Formula & Space group & System & Theory & Result \\
\hline
Al₄PAsSb₂(11-20) & P3m1 & 8.3 Å thick film & PBEsol & valence band maximum below the vacuum level 5.14 eV \\
MgCa₅(110) & P4/mmm & 5.6 Å thick film & MEAM (force field) & E_surf 0.48 J/m² \\